Sc2HfIr2 in No. 164 was studied in PET-MAD-S 1.6 (machine-learned potential), where its cell volume per atom equals 19.8 Å³ per atom.

Within hybrid DFT (HSE06), RuNiCuGa in No. 216 is found to have a cell volume per atom of 12.3 Å³ per atom.